Simulation summary

- MgAl2O4 spinel (Fd-3m): PBEsol+D3(BJ) calculated Eg^dir 5.319 eV
- Eu4Sb2O (I4/mmm, no. 139), +2.4% biaxial strain parallel to (001): HSE06 net spin moment 4.00 Bohr magnetons per atom
- NaFeAlH6 (P312, no. 149), -0.75% biaxial strain parallel to (0001): PBEsol (remark: doubtful) directional harmonic mean hole mass ⟨1/mh*⟩⁻¹ 7.625 m0
- Ag6AsPS8 (Pm): HSE06 calculated electronic band gap 1.86 eV